Computed values

monoclinic NbMoCr3C2 (Cm), [001] axis strained uniaxially by +2%
functional: r2SCAN+rVV10
remark: doubtful: the average over energy may be far from the value at the Fermi level itself, and can even change the other way
N(E) within ~0.2 eV of EF: 0.598 states/eV per atom

Ti3Ag3Pt2 (R-3m)
functional: r2SCAN-L
N(E) within ~0.2 eV of EF: 1.121 states/eV per atom

tetragonal NiSiP2 (P-4m2), ε_biax = +0.5% in the (001) plane
functional: DFT-r2SCAN
N(E) within ~0.2 eV of EF: 0.406 states/eV per atom
⟨vF⟩: 5.112 10⁵ m/s
strain energy per atom: 0.384 meV per atom
average in-plane stress (tensile positive): 0.622 GPa

monoclinic Ni3In2Te2 (C2/m)
functional: DFT-r2SCAN
N(E) within ~0.2 eV of EF: 0.447 states/eV per atom

LaAu2SbAs (P4/nmm)
functional: DFT-PBEsol
N(E) within ~0.2 eV of EF: 0.322 states/eV per atom

tetragonal RbSnTe2 (I4/mcm), at the lattice parameters of KSnTe2
functional: vdW-DF-cx
N(E) within ~0.2 eV of EF: 0.319 states/eV per atom

rhombohedral NaZn4As3 (R-3m), [11-20] axis strained uniaxially by +1.6%
functional: DFT-PBEsol
N(E) within ~0.2 eV of EF: 0.061 states/eV per atom
strain energy per atom: 1.164 meV per atom
uniaxial tensile stress (negative in compression): 1.235 GPa

orthorhombic ZrTaNb6 (Amm2), strained +2.4% in shear between [001] and [010]
functional: HISS
N(E) within ~0.2 eV of EF: 0.982 states/eV per atom
strain energy per atom: 0.979 meV per atom
tangential stress: 0.865 GPa